According to PBEsol, a (010)-oriented surface of Bi3O6Sc (P2_1/c, no. 14) (12.3 Å film) (remark: doubtful: the cell isn't fully relaxed) has an ionisation energy of 5.38 eV.